DFT results

We ran r2SCAN+D3(BJ) on In3GaTe2Se2 in No. 156 (-1% [1-100] uniaxial strain) and found that its average electron effective mass is 0.11 m_e. We ran PBEsol+U on α-Na2MoO4 (remark: doubtful) and found that its average electron effective mass is 4.61 m_e. We ran LDA on LuSi2TaO8 in I-4m2 and found that its average electron effective mass is 1.74 m_e. We ran PBE on PbMg3S4 in R3m and found that its average electron effective mass is 0.78 m_e. We ran r2SCAN+D3(BJ) on In2SeS in No. 187 and found that its average electron effective mass is 0.13 m_e. When MgZn3O4 in Pmm2 (+1.5% biaxial strain in the (001) plane, other dimensions held) is calculated with PBE, the average electron effective mass is 0.19 m_e. We ran rev-vdW-DF2 on Sc2InGaO6 in No. 164 and found that its average electron effective mass is 0.30 m_e. We ran GLLB-SC on hexagonal InGaO3 and found that its average electron effective mass is 0.27 m_e. When GeBi3SbTe7 in No. 156 ((0001) plane strained biaxially by -1.2%) is calculated with GLLB-SC, the average electron effective mass is 0.16 m_e. When Na2GeO3 in Cmc21 (+1.5% biaxial strain in the (001) plane) is calculated with PBE, the average electron effective mass is 0.43 m_e. We ran PBEsol on a freestanding sheet of Hf2TeSeS2 (both in-plane lattice constants changed by +1.5%) and found that its average electron effective mass is 0.38 m_e. When Pb4Sn3S5Se2 in No. 160 is calculated with LAK (remark: doubtful), the average electron effective mass is 0.17 m_e. When Mg2ScNbO6 in No. 123 is calculated with r2SCAN, the average electron effective mass is 0.34 m_e. When Li6S2HI in C2 (+3% biaxial strain in the (001) plane) is calculated with PBEsol+D3, the average electron effective mass is 0.43 m_e. We ran r2SCAN+D3(BJ)-ATM on In5PAs4 in No. 82 and found that its average electron effective mass is 0.02 m_e. When cinnabar-type HgSe in No. 154 is calculated with PBE+D4, the average electron effective mass is 1.02 m_e. In experiments on HgSe (F-43m), the electron mass is 0.03 m_e (density-of-states).